DFT results

Calculations on Ta7Ni6 (space group R-3m) with HISS yield a theoretical band-gap energy of 0.00 eV.
With r2SCAN+SOC, we obtain for a (10-10)-oriented Au<sub>5</sub>Cu surface (space group P-62m) (thickness t = 12.7 Å) a theoretical band-gap energy of 0.00 eV.
With HSE06, we obtain for a (100)-oriented Pd<sub>4</sub>CuIn surface (space group C2/m) (thickness t = 12.5 Å) a theoretical band-gap energy of 0.00 eV.
With HSE06, we obtain for a (110)-oriented ZrNb<sub>2</sub>Mo surface (space group P4/mmm) (thickness t = 6.8 Å) a theoretical band-gap energy of 0.00 eV.
With HSE06, we obtain for IrCoGe4 (space group P4/mmm) a theoretical band-gap energy of 0.00 eV.
With LDA, we obtain for TiMnS<sub>4</sub> (space group P2/m) a theoretical band-gap energy of 0.00 eV.
Calculations on a (11-20)-oriented GeSi<sub>3</sub>C surface (space group R-3m) (thickness t = 7.2 Å) with r2SCAN yield a theoretical band-gap energy of 0.00 eV.
With HISS, we obtain for a (010)-oriented Y<sub>6</sub>NiBr<sub>10</sub> surface (space group P-1) (thickness t = 8.1 Å) a theoretical band-gap energy of 1.31 eV.
With optB88-vdW, we obtain for Ta<sub>5</sub>Nb<sub>4</sub> (space group Fmmm) a theoretical band-gap energy of 0.00 eV.
With HSE06, we obtain for the (100) surface of SrSnS2 (space group P21/m) (8.4 Å film) a theoretical band-gap energy of 1.96 eV.
With HISS, we obtain for a (100)-oriented NiCu<sub>3</sub> surface (space group I4/mmm) (thickness t = 8.9 Å) a theoretical band-gap energy of 0.00 eV. Experiment gives bulk Cu0.75Ni0.25 (alloy, Fm-3m) a band gap of 0 eV (metallic, no gap).
With SCAN+rVV10, we obtain for CoPS (space group Pmn2<sub>1</sub>) a theoretical band-gap energy of 0.48 eV. Measurements on CoPS (pyrite-type derivative, tetragonal) find a band gap of 0.4 eV (298 K).
Calculations on Sr2CaSnTe4 (space group P2/m) with HSE06 yield a theoretical band-gap energy of 2.31 eV.
Calculations on VPt<sub>8</sub> (space group I4/mmm) with vdW-DF2 yield a theoretical band-gap energy of 0.00 eV.
With HSE06, we obtain for YCo<sub>2</sub>Zn (space group R3m) a theoretical band-gap energy of 0.00 eV.
With r2SCAN, we obtain for a (110)-oriented SrMgLaIn surface (space group F-43m) (thickness t = 8.4 Å) a theoretical band-gap energy of 0.00 eV.